reduced-density amorphous InGaZnO4 (ρ = 4.75 g cm⁻³), 10 O atoms (those within 4 Å of the defect) at an O vacancy (charge 0; the missing O was bonded to 3 In; nearest metals In at 1.9 Å, In at 2.1 Å, In at 2.4 Å, Ga at 3.3 Å and Ga at 3.6 Å)
functional: r2SCAN meta-GGA
remark: not checked against measurements; a learned potential made the glass
mean initial-state O 1s binding-energy shift (relative to the same atoms without the defect): 0.13 eV